Computed values

MEAM (force field) gives B2 CrFe a mixing energy relative to Cr and Fe in the Im-3m structure of 97.00 meV per atom.